Relaxed structures from a DFT study of Ir(EtCp)(cod) adsorbed on Ir(211) precovered with 5.5 H per nm²

They can include metastable forms and reference structures, such as a clean host or a free molecule. Learned potentials proposed many of the starting structures, and made any amorphous part.

A slab (C15H31Ir121), relaxed in rev-vdW-DF2 with the first 60 atoms held:
167
Lattice="13.643 0 0 -2.7286 13.3674 0 0 0 30" pbc="T T F"
Ir 6.822 0 6
Ir -0.273 1.337 6
Ir 6.276 2.674 6
Ir -0.819 4.01 6
Ir 5.73 5.347 6
Ir -1.364 6.684 6
Ir 5.184 8.02 6
Ir -1.91 9.357 6
Ir 4.639 10.694 6
Ir -2.456 12.031 6
Ir 2.183 0.446 6.788
Ir 8.732 1.782 6.788
Ir 1.637 3.119 6.788
Ir 8.186 4.456 6.788
Ir 1.091 5.792 6.788
Ir 7.64 7.129 6.788
Ir 0.546 8.466 6.788
Ir 7.094 9.803 6.788
Ir 0 11.139 6.788
Ir 6.549 12.476 6.788
Ir 11.187 0.891 7.575
Ir 4.093 2.228 7.575
Ir 10.642 3.565 7.575
Ir 3.547 4.901 7.575
Ir 10.096 6.238 7.575
Ir 3.002 7.575 7.575
Ir 9.55 8.912 7.575
Ir 2.456 10.248 7.575
Ir 9.004 11.585 7.575
Ir 1.91 12.922 7.575
Ir 0 0 8.363
Ir 6.549 1.337 8.363
Ir -0.546 2.674 8.363
Ir 6.003 4.01 8.363
Ir -1.091 5.347 8.363
Ir 5.457 6.684 8.363
Ir -1.637 8.02 8.363
Ir 4.912 9.357 8.363
Ir -2.183 10.694 8.363
Ir 4.366 12.031 8.363
Ir 9.004 0.446 9.151
Ir 1.91 1.782 9.151
Ir 8.459 3.119 9.151
Ir 1.364 4.456 9.151
Ir 7.913 5.792 9.151
Ir 0.819 7.129 9.151
Ir 7.367 8.466 9.151
Ir 0.273 9.803 9.151
Ir 6.822 11.139 9.151
Ir -0.273 12.476 9.151
Ir 4.366 0.891 9.938
Ir 10.914 2.228 9.938
Ir 3.82 3.565 9.938
Ir 10.369 4.901 9.938
Ir 3.274 6.238 9.938
Ir 9.823 7.575 9.938
Ir 2.729 8.912 9.938
Ir 9.277 10.248 9.938
Ir 2.183 11.585 9.938
Ir 8.732 12.922 9.938
Ir 13.343 1.333 10.715
Ir 6.248 2.669 10.715
Ir 12.797 4.007 10.716
Ir 5.702 5.343 10.716
Ir 12.251 6.679 10.716
Ir 5.157 8.016 10.715
Ir 11.706 9.352 10.716
Ir 4.611 10.69 10.715
Ir 11.161 12.026 10.715
Ir 4.065 13.363 10.716
Ir 2.15 0.437 11.471
Ir 8.699 1.776 11.463
Ir 1.604 3.114 11.462
Ir 8.153 4.449 11.462
Ir 1.059 5.786 11.461
Ir 7.608 7.123 11.463
Ir 0.514 8.459 11.461
Ir 7.062 9.796 11.463
Ir -0.034 11.136 11.471
Ir 6.515 12.47 11.463
Ir 11.197 0.893 12.277
Ir 4.102 2.232 12.272
Ir 10.653 3.567 12.276
Ir 3.556 4.903 12.276
Ir 10.107 6.241 12.275
Ir 3.011 7.576 12.274
Ir 9.561 8.914 12.277
Ir 2.464 10.251 12.273
Ir 9.015 11.588 12.274
Ir 1.915 12.923 12.276
Ir -0.001 0.002 13.109
Ir 6.554 1.339 13.117
Ir -0.541 2.676 13.122
Ir 6.008 4.012 13.12
Ir -1.086 5.349 13.123
Ir 5.461 6.685 13.121
Ir -1.631 8.022 13.125
Ir 4.916 9.358 13.12
Ir -2.181 10.69 13.116
Ir 4.372 12.033 13.118
Ir 8.969 0.44 13.778
Ir 1.878 1.779 13.78
Ir 8.424 3.114 13.778
Ir 1.33 4.45 13.78
Ir 7.876 5.784 13.778
Ir 0.786 7.123 13.78
Ir 7.33 8.46 13.777
Ir 0.244 9.794 13.782
Ir 6.784 11.134 13.778
Ir -0.309 12.469 13.81
Ir 4.279 0.883 14.547
Ir 9.715 7.549 14.549
Ir 10.812 2.21 14.552
Ir 3.72 3.547 14.552
Ir 10.267 4.882 14.552
Ir 3.175 6.218 14.552
Ir 2.637 8.892 14.55
Ir 9.17 10.233 14.55
Ir 2.102 11.566 14.552
Ir 8.629 12.9 14.552
H 11.543 0.967 15.625
H 4.48 2.312 15.623
H 11.015 3.641 15.624
H 3.921 4.979 15.625
H 10.461 6.315 15.628
H 3.393 7.653 15.619
H 9.867 8.979 15.62
H 2.909 10.337 15.592
H 9.381 11.66 15.629
H 2.373 13.027 15.574
H -1.25 12.032 15.87
H 0.563 0.836 16.038
H -1.592 8.929 16.409
C -1.022 12.563 16.834
H 1.049 8.953 16.907
C 1.033 0.55 16.996
H 0.851 11.497 16.963
H 1.788 1.325 17.201
C -1.625 9.114 17.482
C 0.199 12.211 17.493
H 12.636 0.216 17.632
H 4.139 0.6 17.869
H 0.913 7.514 17.895
C 0.885 8.619 17.947
H 9.829 9.495 17.878
C -0.047 0.502 18.09
C 10.845 9.414 18.254
H 2.987 8.81 18.441
C -0.494 9.021 18.364
Ir -1.408 11.161 18.411
C 0.927 13.148 18.436
H -0.2 1.505 18.534
C 2.013 9.123 18.842
H 2.006 10.221 18.903
H 1.743 12.582 18.913
H 2.32 1.322 19.231
C -2.455 12.851 19.164
C 2.715 0.336 19.523
C 11.272 9.598 19.613
C -0.954 9.335 19.679
H 10.316 12.535 19.75
C -1.176 12.754 19.814
H 1.93 8.726 19.865
H 3.283 0.501 20.45
H 10.63 9.829 20.46
H -0.343 9.371 20.578
H -1.185 12.345 20.831

A slab (C15H31Ir121), relaxed in rev-vdW-DF2 with the first 60 atoms held:
167
Lattice="13.643 0 0 -2.7286 13.3674 0 0 0 30" pbc="T T F"
Ir 6.822 0 6
Ir -0.273 1.337 6
Ir 6.276 2.674 6
Ir -0.819 4.01 6
Ir 5.73 5.347 6
Ir -1.364 6.684 6
Ir 5.184 8.02 6
Ir -1.91 9.357 6
Ir 4.639 10.694 6
Ir -2.456 12.031 6
Ir 2.183 0.446 6.788
Ir 8.732 1.782 6.788
Ir 1.637 3.119 6.788
Ir 8.186 4.456 6.788
Ir 1.091 5.792 6.788
Ir 7.64 7.129 6.788
Ir 0.546 8.466 6.788
Ir 7.094 9.803 6.788
Ir 0 11.139 6.788
Ir 6.549 12.476 6.788
Ir 11.187 0.891 7.575
Ir 4.093 2.228 7.575
Ir 10.642 3.565 7.575
Ir 3.547 4.901 7.575
Ir 10.096 6.238 7.575
Ir 3.002 7.575 7.575
Ir 9.55 8.912 7.575
Ir 2.456 10.248 7.575
Ir 9.004 11.585 7.575
Ir 1.91 12.922 7.575
Ir 0 0 8.363
Ir 6.549 1.337 8.363
Ir -0.546 2.674 8.363
Ir 6.003 4.01 8.363
Ir -1.091 5.347 8.363
Ir 5.457 6.684 8.363
Ir -1.637 8.02 8.363
Ir 4.912 9.357 8.363
Ir -2.183 10.694 8.363
Ir 4.366 12.031 8.363
Ir 9.004 0.446 9.151
Ir 1.91 1.782 9.151
Ir 8.459 3.119 9.151
Ir 1.364 4.456 9.151
Ir 7.913 5.792 9.151
Ir 0.819 7.129 9.151
Ir 7.367 8.466 9.151
Ir 0.273 9.803 9.151
Ir 6.822 11.139 9.151
Ir -0.273 12.476 9.151
Ir 4.366 0.891 9.938
Ir 10.914 2.228 9.938
Ir 3.82 3.565 9.938
Ir 10.369 4.901 9.938
Ir 3.274 6.238 9.938
Ir 9.823 7.575 9.938
Ir 2.729 8.912 9.938
Ir 9.277 10.248 9.938
Ir 2.183 11.585 9.938
Ir 8.732 12.922 9.938
Ir 13.343 1.332 10.715
Ir 6.251 2.668 10.712
Ir 12.797 4.006 10.715
Ir 5.706 5.345 10.711
Ir 12.255 6.68 10.714
Ir 5.16 8.018 10.712
Ir 11.705 9.352 10.714
Ir 4.611 10.689 10.716
Ir 11.16 12.026 10.715
Ir 4.067 13.362 10.715
Ir 2.151 0.439 11.462
Ir 8.699 1.779 11.465
Ir 1.605 3.112 11.463
Ir 8.149 4.458 11.484
Ir 1.056 5.786 11.463
Ir 7.609 7.116 11.486
Ir 0.511 8.46 11.464
Ir 7.062 9.797 11.461
Ir -0.032 11.133 11.463
Ir 6.518 12.47 11.461
Ir 11.198 0.893 12.275
Ir 4.103 2.228 12.275
Ir 10.651 3.569 12.271
Ir 3.555 4.905 12.276
Ir 10.086 6.234 12.279
Ir 3.009 7.578 12.276
Ir 9.56 8.911 12.271
Ir 2.467 10.25 12.278
Ir 9.015 11.587 12.275
Ir 1.922 12.925 12.277
Ir 0.005 0.001 13.121
Ir 6.556 1.337 13.123
Ir -0.54 2.675 13.119
Ir 5.995 4.001 13.078
Ir -1.088 5.351 13.119
Ir 5.447 6.697 13.086
Ir -1.635 8.02 13.12
Ir 4.918 9.363 13.124
Ir -2.177 10.695 13.118
Ir 4.372 12.033 13.122
Ir 8.973 0.438 13.78
Ir 1.874 1.773 13.778
Ir 8.442 3.104 13.779
Ir 1.328 4.45 13.779
Ir 0.781 7.124 13.778
Ir 7.341 8.474 13.778
Ir 0.239 9.796 13.779
Ir 6.789 11.134 13.779
Ir -0.307 12.47 13.779
Ir 7.862 5.781 13.885
Ir 3.715 3.543 14.547
Ir 4.265 0.868 14.554
Ir 10.826 2.205 14.554
Ir 10.306 4.876 14.553
Ir 3.174 6.22 14.553
Ir 9.751 7.575 14.553
Ir 2.628 8.893 14.555
Ir 9.183 10.235 14.552
Ir 2.082 11.565 14.553
Ir 8.636 12.902 14.552
H 11.577 0.97 15.623
H 4.429 2.296 15.636
H 11.074 3.644 15.613
H 3.93 4.975 15.609
H 10.553 6.33 15.587
H 3.376 7.65 15.63
H 9.984 9.009 15.609
H 2.829 10.325 15.626
H 9.389 11.665 15.623
H 2.279 12.999 15.629
H 6.081 5.999 15.705
H 6.534 3.371 16.006
C 7.066 5.582 15.994
C 7.105 4.18 16.458
H 7.67 1.359 16.613
C 7.845 6.302 17.023
H 8 7.38 17.038
C 8.074 4.03 17.485
H 9.598 2.589 17.612
H 2.852 5.299 17.643
C 7.722 1.523 17.701
H 4.345 3.449 17.849
C 8.519 5.351 17.84
C 8.585 2.737 18.038
H 8.145 0.612 18.148
H 6.691 1.638 18.071
Ir 6.274 5.321 18.205
H 5.233 7.78 18.231
C 4.46 4.267 18.573
H 9.263 5.577 18.602
C 3.262 5.192 18.66
H 2.988 7.343 18.724
C 5.087 6.94 18.923
H 8.726 2.837 19.128
C 3.63 6.587 19.202
H 2.46 4.729 19.266
H 5.899 3.086 19.672
C 5.365 4.043 19.662
C 6.155 6.697 19.842
H 7.009 7.383 19.801
H 3.434 6.657 20.284
C 5.177 4.684 21.032
H 4.108 4.88 21.203
C 5.996 5.981 21.165
H 7.005 5.739 21.536
H 5.487 3.972 21.812
H 5.544 6.656 21.916

A slab (C15H31Ir121), relaxed in rev-vdW-DF2 with the first 60 atoms held:
167
Lattice="13.643 0 0 -2.7286 13.3674 0 0 0 30" pbc="T T F"
Ir 6.822 0 6
Ir -0.273 1.337 6
Ir 6.276 2.674 6
Ir -0.819 4.01 6
Ir 5.73 5.347 6
Ir -1.364 6.684 6
Ir 5.184 8.02 6
Ir -1.91 9.357 6
Ir 4.639 10.694 6
Ir -2.456 12.031 6
Ir 2.183 0.446 6.788
Ir 8.732 1.782 6.788
Ir 1.637 3.119 6.788
Ir 8.186 4.456 6.788
Ir 1.091 5.792 6.788
Ir 7.64 7.129 6.788
Ir 0.546 8.466 6.788
Ir 7.094 9.803 6.788
Ir 0 11.139 6.788
Ir 6.549 12.476 6.788
Ir 11.187 0.891 7.575
Ir 4.093 2.228 7.575
Ir 10.642 3.565 7.575
Ir 3.547 4.901 7.575
Ir 10.096 6.238 7.575
Ir 3.002 7.575 7.575
Ir 9.55 8.912 7.575
Ir 2.456 10.248 7.575
Ir 9.004 11.585 7.575
Ir 1.91 12.922 7.575
Ir 0 0 8.363
Ir 6.549 1.337 8.363
Ir -0.546 2.674 8.363
Ir 6.003 4.01 8.363
Ir -1.091 5.347 8.363
Ir 5.457 6.684 8.363
Ir -1.637 8.02 8.363
Ir 4.912 9.357 8.363
Ir -2.183 10.694 8.363
Ir 4.366 12.031 8.363
Ir 9.004 0.446 9.151
Ir 1.91 1.782 9.151
Ir 8.459 3.119 9.151
Ir 1.364 4.456 9.151
Ir 7.913 5.792 9.151
Ir 0.819 7.129 9.151
Ir 7.367 8.466 9.151
Ir 0.273 9.803 9.151
Ir 6.822 11.139 9.151
Ir -0.273 12.476 9.151
Ir 4.366 0.891 9.938
Ir 10.914 2.228 9.938
Ir 3.82 3.565 9.938
Ir 10.369 4.901 9.938
Ir 3.274 6.238 9.938
Ir 9.823 7.575 9.938
Ir 2.729 8.912 9.938
Ir 9.277 10.248 9.938
Ir 2.183 11.585 9.938
Ir 8.732 12.922 9.938
Ir 13.338 1.33 10.715
Ir 6.246 2.671 10.719
Ir 12.793 4.007 10.717
Ir 5.701 5.341 10.713
Ir 12.251 6.681 10.715
Ir 5.156 8.015 10.709
Ir 11.705 9.352 10.714
Ir 4.61 10.689 10.714
Ir 11.158 12.024 10.711
Ir 4.066 13.362 10.718
Ir 2.143 0.438 11.462
Ir 8.699 1.777 11.462
Ir 1.595 3.11 11.467
Ir 8.148 4.446 11.476
Ir 1.06 5.781 11.456
Ir 7.612 7.124 11.458
Ir 0.514 8.465 11.46
Ir 7.067 9.797 11.457
Ir -0.032 11.133 11.457
Ir 6.506 12.47 11.476
Ir 11.193 0.893 12.281
Ir 4.095 2.225 12.267
Ir 10.648 3.568 12.281
Ir 3.554 4.908 12.287
Ir 10.107 6.241 12.276
Ir 3.009 7.58 12.281
Ir 9.561 8.913 12.273
Ir 2.462 10.24 12.296
Ir 9.014 11.585 12.275
Ir 1.915 12.921 12.266
Ir 6.553 1.336 13.12
Ir -0.514 2.683 13.146
Ir -1.085 5.357 13.121
Ir 5.467 6.694 13.116
Ir -1.626 8.022 13.126
Ir 4.927 9.352 13.11
Ir -2.174 10.694 13.121
Ir 10.906 13.361 13.113
Ir 6.023 4.021 13.158
Ir 4.385 12.028 13.159
Ir 8.979 0.452 13.783
Ir 1.884 1.758 13.778
Ir 8.438 3.105 13.783
Ir 1.356 4.463 13.788
Ir 7.89 5.802 13.78
Ir 0.779 7.121 13.766
Ir 7.341 8.461 13.779
Ir 0.239 9.81 13.783
Ir 6.803 11.12 13.778
Ir -0.321 12.473 13.777
Ir 4.25 0.866 14.548
Ir 3.715 3.525 14.538
Ir 3.206 6.224 14.538
Ir 2.673 8.904 14.547
Ir 2.063 11.586 14.536
Ir 10.824 2.21 14.584
Ir 10.265 4.895 14.557
Ir 9.736 7.562 14.556
Ir 9.19 10.229 14.554
Ir 8.63 12.887 14.555
H 12.601 2.579 14.805
H 5.42 4.025 14.834
H 3.828 11.798 14.833
H 10.475 6.32 15.635
H 9.942 8.992 15.627
H 9.386 11.66 15.631
H 11.387 0.909 15.697
H 4.298 2.249 15.682
H 10.833 3.629 15.7
H 2.092 12.976 15.692
H -0.078 6.871 16.265
C 4 6.995 16.399
C 3.782 8.469 16.369
H 4.6 9.185 16.461
H 4.994 6.571 16.567
C 2.376 8.714 16.814
C 2.75 6.414 16.977
H -0.445 9.23 16.964
H 1.949 9.687 17.05
C 1.745 7.439 17.137
H 2.59 5.355 17.175
C 0.279 7.201 17.271
C -0.53 8.419 17.705
H -1.595 8.163 17.781
H 0.105 6.337 17.935
Ir 3.318 7.752 18.654
H -0.192 8.8 18.683
H 4.65 10.068 19.105
H 4.714 5.664 19.587
H 2.321 10.004 19.724
C 4.344 9.249 19.768
H 2.317 5.564 19.858
H 6.373 8.657 19.981
C 4.249 6.514 20.101
C 2.96 9.219 20.148
C 2.818 6.463 20.24
C 5.468 8.674 20.608
H 0.977 7.135 21.057
C 5.16 7.242 21.085
H 6.098 6.679 21.19
C 2.044 7.177 21.328
C 2.472 8.651 21.475
H 5.697 9.339 21.462
H 1.619 9.246 21.832
H 4.697 7.25 22.084
H 3.259 8.757 22.236
H 2.141 6.638 22.289

A slab (C15H31Ir121), relaxed in rev-vdW-DF2 with the first 60 atoms held:
167
Lattice="13.643 0 0 -2.7286 13.3674 0 0 0 30" pbc="T T F"
Ir 6.822 0 6
Ir -0.273 1.337 6
Ir 6.276 2.674 6
Ir -0.819 4.01 6
Ir 5.73 5.347 6
Ir -1.364 6.684 6
Ir 5.184 8.02 6
Ir -1.91 9.357 6
Ir 4.639 10.694 6
Ir -2.456 12.031 6
Ir 2.183 0.446 6.788
Ir 8.732 1.782 6.788
Ir 1.637 3.119 6.788
Ir 8.186 4.456 6.788
Ir 1.091 5.792 6.788
Ir 7.64 7.129 6.788
Ir 0.546 8.466 6.788
Ir 7.094 9.803 6.788
Ir 0 11.139 6.788
Ir 6.549 12.476 6.788
Ir 11.187 0.891 7.575
Ir 4.093 2.228 7.575
Ir 10.642 3.565 7.575
Ir 3.547 4.901 7.575
Ir 10.096 6.238 7.575
Ir 3.002 7.575 7.575
Ir 9.55 8.912 7.575
Ir 2.456 10.248 7.575
Ir 9.004 11.585 7.575
Ir 1.91 12.922 7.575
Ir 0 0 8.363
Ir 6.549 1.337 8.363
Ir -0.546 2.674 8.363
Ir 6.003 4.01 8.363
Ir -1.091 5.347 8.363
Ir 5.457 6.684 8.363
Ir -1.637 8.02 8.363
Ir 4.912 9.357 8.363
Ir -2.183 10.694 8.363
Ir 4.366 12.031 8.363
Ir 9.004 0.446 9.151
Ir 1.91 1.782 9.151
Ir 8.459 3.119 9.151
Ir 1.364 4.456 9.151
Ir 7.913 5.792 9.151
Ir 0.819 7.129 9.151
Ir 7.367 8.466 9.151
Ir 0.273 9.803 9.151
Ir 6.822 11.139 9.151
Ir -0.273 12.476 9.151
Ir 4.366 0.891 9.938
Ir 10.914 2.228 9.938
Ir 3.82 3.565 9.938
Ir 10.369 4.901 9.938
Ir 3.274 6.238 9.938
Ir 9.823 7.575 9.938
Ir 2.729 8.912 9.938
Ir 9.277 10.248 9.938
Ir 2.183 11.585 9.938
Ir 8.732 12.922 9.938
Ir 13.343 1.332 10.715
Ir 6.251 2.667 10.711
Ir 12.797 4.006 10.715
Ir 5.706 5.345 10.711
Ir 12.254 6.68 10.714
Ir 5.16 8.017 10.712
Ir 11.705 9.352 10.714
Ir 4.611 10.689 10.717
Ir 11.16 12.025 10.715
Ir 4.067 13.362 10.714
Ir 2.151 0.439 11.462
Ir 8.699 1.779 11.465
Ir 1.604 3.112 11.463
Ir 8.15 4.457 11.484
Ir 1.056 5.786 11.463
Ir 7.609 7.115 11.487
Ir 0.511 8.46 11.464
Ir 7.062 9.796 11.462
Ir -0.032 11.132 11.463
Ir 6.518 12.47 11.461
Ir 11.198 0.893 12.275
Ir 4.102 2.227 12.275
Ir 10.651 3.568 12.271
Ir 3.555 4.904 12.276
Ir 10.086 6.234 12.28
Ir 3.009 7.578 12.277
Ir 9.56 8.91 12.272
Ir 2.467 10.25 12.278
Ir 9.015 11.587 12.275
Ir 1.922 12.925 12.277
Ir 0.005 0 13.121
Ir 6.556 1.336 13.122
Ir -0.54 2.675 13.118
Ir 5.994 4.001 13.076
Ir -1.088 5.35 13.119
Ir 5.447 6.696 13.088
Ir -1.635 8.02 13.12
Ir 4.918 9.362 13.124
Ir -2.177 10.694 13.118
Ir 4.372 12.033 13.122
Ir 8.973 0.437 13.78
Ir 1.873 1.772 13.777
Ir 8.442 3.103 13.779
Ir 1.328 4.45 13.779
Ir 0.781 7.124 13.778
Ir 7.341 8.473 13.779
Ir 0.24 9.796 13.779
Ir 6.789 11.133 13.779
Ir -0.307 12.469 13.779
Ir 7.862 5.779 13.887
Ir 3.713 3.542 14.547
Ir 4.264 0.868 14.554
Ir 10.826 2.204 14.554
Ir 10.307 4.876 14.552
Ir 3.174 6.22 14.554
Ir 9.751 7.575 14.554
Ir 2.628 8.892 14.555
Ir 9.182 10.235 14.553
Ir 2.082 11.565 14.553
Ir 8.636 12.902 14.552
H 11.575 0.97 15.624
H 4.424 2.294 15.637
H 11.073 3.642 15.614
H 3.927 4.974 15.611
H 10.555 6.33 15.586
H 3.375 7.649 15.63
H 9.982 9.007 15.61
H 2.829 10.325 15.626
H 9.389 11.665 15.624
H 2.28 12.999 15.628
H 6.099 5.989 15.723
H 6.506 3.351 15.979
C 7.078 5.551 16.001
C 7.095 4.142 16.441
H 7.607 1.304 16.555
C 7.872 6.24 17.04
H 8.049 7.314 17.071
C 8.062 3.957 17.463
C 7.659 1.454 17.645
H 9.556 2.483 17.566
H 2.856 5.263 17.676
C 8.531 5.264 17.839
H 4.345 3.409 17.851
H 6.63 1.586 18.015
C 8.548 2.646 17.997
H 8.063 0.531 18.084
Ir 6.287 5.266 18.211
H 5.262 7.732 18.267
C 4.47 4.219 18.581
H 9.282 5.464 18.602
C 3.277 5.148 18.687
H 3.016 7.299 18.765
C 5.115 6.886 18.95
H 8.693 2.728 19.087
C 3.657 6.538 19.235
H 2.481 4.684 19.3
H 5.91 3.021 19.66
C 5.38 3.98 19.662
H 7.044 7.309 19.823
C 6.186 6.627 19.862
H 3.467 6.603 20.318
C 5.203 4.609 21.039
H 4.136 4.808 21.217
C 6.029 5.901 21.179
H 7.037 5.652 21.545
H 5.513 3.889 21.81
H 5.582 6.572 21.937

A slab (C15H31Ir121), relaxed in rev-vdW-DF2 with the first 60 atoms held:
167
Lattice="13.643 0 0 -2.7286 13.3674 0 0 0 30" pbc="T T F"
Ir 6.822 0 6
Ir -0.273 1.337 6
Ir 6.276 2.674 6
Ir -0.819 4.01 6
Ir 5.73 5.347 6
Ir -1.364 6.684 6
Ir 5.184 8.02 6
Ir -1.91 9.357 6
Ir 4.639 10.694 6
Ir -2.456 12.031 6
Ir 2.183 0.446 6.788
Ir 8.732 1.782 6.788
Ir 1.637 3.119 6.788
Ir 8.186 4.456 6.788
Ir 1.091 5.792 6.788
Ir 7.64 7.129 6.788
Ir 0.546 8.466 6.788
Ir 7.094 9.803 6.788
Ir 0 11.139 6.788
Ir 6.549 12.476 6.788
Ir 11.187 0.891 7.575
Ir 4.093 2.228 7.575
Ir 10.642 3.565 7.575
Ir 3.547 4.901 7.575
Ir 10.096 6.238 7.575
Ir 3.002 7.575 7.575
Ir 9.55 8.912 7.575
Ir 2.456 10.248 7.575
Ir 9.004 11.585 7.575
Ir 1.91 12.922 7.575
Ir 0 0 8.363
Ir 6.549 1.337 8.363
Ir -0.546 2.674 8.363
Ir 6.003 4.01 8.363
Ir -1.091 5.347 8.363
Ir 5.457 6.684 8.363
Ir -1.637 8.02 8.363
Ir 4.912 9.357 8.363
Ir -2.183 10.694 8.363
Ir 4.366 12.031 8.363
Ir 9.004 0.446 9.151
Ir 1.91 1.782 9.151
Ir 8.459 3.119 9.151
Ir 1.364 4.456 9.151
Ir 7.913 5.792 9.151
Ir 0.819 7.129 9.151
Ir 7.367 8.466 9.151
Ir 0.273 9.803 9.151
Ir 6.822 11.139 9.151
Ir -0.273 12.476 9.151
Ir 4.366 0.891 9.938
Ir 10.914 2.228 9.938
Ir 3.82 3.565 9.938
Ir 10.369 4.901 9.938
Ir 3.274 6.238 9.938
Ir 9.823 7.575 9.938
Ir 2.729 8.912 9.938
Ir 9.277 10.248 9.938
Ir 2.183 11.585 9.938
Ir 8.732 12.922 9.938
Ir 13.342 1.332 10.717
Ir 6.248 2.669 10.716
Ir 12.797 4.005 10.716
Ir 5.703 5.343 10.715
Ir 12.251 6.679 10.718
Ir 5.157 8.016 10.716
Ir 11.706 9.353 10.716
Ir 4.611 10.69 10.715
Ir 11.159 12.026 10.717
Ir 4.065 13.363 10.716
Ir 2.15 0.439 11.463
Ir 8.699 1.776 11.463
Ir 1.605 3.112 11.463
Ir 8.154 4.449 11.462
Ir 1.059 5.786 11.465
Ir 7.608 7.123 11.462
Ir 0.513 8.459 11.468
Ir 7.061 9.797 11.463
Ir -0.033 11.134 11.463
Ir 6.516 12.47 11.463
Ir 11.198 0.894 12.278
Ir 4.103 2.228 12.274
Ir 10.653 3.566 12.275
Ir 3.557 4.903 12.272
Ir 10.106 6.24 12.277
Ir 3.008 7.578 12.274
Ir 9.56 8.916 12.273
Ir 2.465 10.251 12.275
Ir 9.015 11.588 12.277
Ir 1.919 12.925 12.275
Ir 0.005 0.002 13.123
Ir 6.553 1.338 13.122
Ir -0.539 2.676 13.126
Ir 6.008 4.011 13.119
Ir -1.087 5.347 13.121
Ir 5.462 6.686 13.119
Ir -1.636 8.023 13.12
Ir 4.916 9.36 13.12
Ir -2.178 10.696 13.123
Ir 4.371 12.033 13.12
Ir 8.97 0.44 13.779
Ir 1.876 1.777 13.78
Ir 8.422 3.111 13.778
Ir 1.335 4.45 13.782
Ir 7.875 5.786 13.777
Ir 0.782 7.121 13.794
Ir 7.329 8.462 13.778
Ir 0.239 9.799 13.782
Ir 6.787 11.134 13.779
Ir -0.306 12.47 13.78
Ir 3.728 3.543 14.548
Ir 10.26 4.879 14.549
Ir 3.185 6.221 14.546
Ir 9.712 7.559 14.545
Ir 4.266 0.871 14.552
Ir 10.812 2.209 14.554
Ir 2.637 8.895 14.552
Ir 9.176 10.228 14.552
Ir 2.085 11.569 14.551
Ir 8.63 12.902 14.552
H 11.557 0.969 15.626
H 4.474 2.307 15.623
H 10.999 3.635 15.632
H 4.019 4.995 15.567
H 10.419 6.317 15.613
H 3.396 7.653 15.617
H 9.923 8.987 15.623
H 2.858 10.338 15.611
H 9.377 11.66 15.624
H 2.286 12.999 15.624
H 0.215 6.733 16.177
H -0.431 9.304 16.624
H 11.837 5.734 17.038
H 1.21 8.751 16.963
H 0.068 3.533 17.096
H 2.444 4.797 17.115
C -0.224 7.194 17.091
C 0.161 8.64 17.293
C 12.211 6.608 17.584
H 4.38 6.021 17.9
C 0.57 3.921 17.982
C 1.85 4.572 17.997
H 11.176 8.459 17.989
H 10.156 7.033 18.074
C 11.156 7.413 18.334
H 3.351 7.324 18.529
Ir 0.225 5.97 18.781
C 4.068 6.54 18.818
C 0.047 9.078 18.764
H -0.932 9.542 18.959
H 0.798 9.856 18.969
H 4.958 7.022 19.244
C 0.107 3.819 19.338
C 2.187 4.911 19.344
H 12.84 3.331 19.674
C 0.264 7.903 19.714
C 3.44 5.576 19.824
C 11.367 7.327 19.857
H 4.171 4.787 20.082
C 1.089 4.471 20.166
H 10.798 6.469 20.25
C -0.821 7.119 20.233
H 1.152 7.985 20.352
H 10.961 8.226 20.362
H 3.22 6.101 20.769
H 1.043 4.572 21.249
H -0.682 6.692 21.234
